{"formula": "TiSn3S4Te4", "sg": "No. 8", "case": "neutral S-site vacancy (site 3 of 3), 24-atom cell, from the pure elements", "xc": "r²SCAN+SOC", "remark": "doubtful: it includes the strain energy of another functional's geometry", "formation energy [eV]": 0.67}
{"formula": "TiPt2SSe5", "sg": "No. 156", "case": "neutral Se-site vacancy (site 2 of 5), 36-atom cell, from the pure elements", "xc": "HSE06+D3(BJ)", "remark": "doubtful: it includes the strain energy of another functional's geometry", "formation energy [eV]": 2.52}
{"formula": "InGa5As3Sb3", "sg": "Pmm2", "case": "neutral Sb vacancy (site 3 of 3), 24-atom cell, from the pure elements", "xc": "r2SCAN", "formation energy [eV]": 2.90}
{"formula": "Ti4Co7Ge6", "sg": "No. 229", "case": "neutral Ge-site vacancy, 34-atom cell, from the pure elements", "xc": "PBEsol", "formation energy [eV]": 2.99}